Simulation summary

r2SCAN+rVV10 gives LiMgAlF$_6$ (No. 150) a formation energy of -3.78 eV/atom.
DFT-r2SCAN predicts that Ba3GaO5 (I4/mcm) has a formation energy of -2.52 eV/atom.
DFT-r2SCAN predicts that RuTaO$_4$ (No. 12) (spin-paired calculation) has a formation energy of -2.12 eV/atom.
r2SCAN+rVV10 predicts that BiHg$_2$I$_2$ (No. 2) has a formation energy of -0.26 eV/atom.
DFT-r2SCAN predicts that LiMgBN$_2$ (No. 119) has a formation energy of -1.08 eV/atom.
DFT-r2SCAN gives Cu$_2$Al$_2$SeS$_3$ (No. 5) a formation energy of -0.92 eV/atom.
DFT-r2SCAN predicts that Ti$_3$Mn (No. 225) has a formation energy of -0.06 eV/atom.
DFT-r2SCAN predicts that Mg$_3$ZnTe$_4$ (No. 215) has a formation energy of -0.92 eV/atom.
r2SCAN+rVV10 gives CuInSiS4 (I-4) a formation energy of -0.70 eV/atom.
DFT-r2SCAN predicts that YMoN$_2$ (No. 2) has a formation energy of -1.16 eV/atom.
DFT-r2SCAN gives Cu$_2$MgSiS$_4$ (No. 121) a formation energy of -0.85 eV/atom.
r2SCAN+rVV10 gives La$_4$Sn$_2$I$_3$ (No. 164) a formation energy of -1.32 eV/atom.
DFT-r2SCAN gives Sr$_5$Bi$_3$O (No. 140) a formation energy of -1.55 eV/atom.
DFT-r2SCAN predicts that GePN3 (Cc) has a formation energy of -0.27 eV/atom.
DFT-HSE06 gives BaCaTe4 (P4/nbm) a formation energy of -1.29 eV/atom.
DFT-HSE06 gives Mg2NbN3 (P21/c) a formation energy of -1.09 eV/atom.
DFT-r2SCAN gives Ba$_2$N (dibarium nitride) (No. 166) a formation energy of -0.59 eV/atom.
DFT-HSE06 predicts that KYGeS4 (P21) has a formation energy of -1.40 eV/atom.
DFT-r2SCAN gives Zr$_3$N$_2$ (No. 71) a formation energy of -1.60 eV/atom.
DFT-r2SCAN predicts that NaBC$_4$N$_4$ (sodium tetracyanoborate) (No. 227) has a formation energy of 0.01 eV/atom.
DFT-r2SCAN gives Hf$_2$CuGe$_4$ (No. 63) a formation energy of -0.45 eV/atom.
r2SCAN+rVV10 predicts that Ag$_2$HgSiSe$_4$ (No. 82) has a formation energy of -0.30 eV/atom.
r2SCAN+rVV10 predicts that PtCdBi (No. 216) has a formation energy of -0.30 eV/atom.
r2SCAN+rVV10 gives Sc$_2$OsPt (No. 225) a formation energy of -0.90 eV/atom.
DFT-r2SCAN gives RaAl$_4$O$_7$ (No. 62) a formation energy of -3.28 eV/atom.
DFT-r2SCAN predicts that Ti$_3$CN$_2$ (No. 71) has a formation energy of -1.66 eV/atom.
DFT-r2SCAN gives Ti2CN (R-3m) a formation energy of -1.50 eV/atom.
DFT (LDA) gives TaNiAs (No. 62) a formation energy of -0.51 eV/atom.
r2SCAN+rVV10 gives Cs3Nb2Cl9 (P63/mmc) a formation energy of -2.01 eV/atom.
PBE0 predicts that Ba$_2$LaCu$_2$NbO$_8$ (No. 140) has a formation energy of -2.47 eV/atom.
DFT-r2SCAN predicts that VFe$_4$Co (No. 156) has a formation energy of -0.13 eV/atom.
DFT-r2SCAN gives La$_3$AlTe$_6$ (No. 36) a formation energy of -1.54 eV/atom.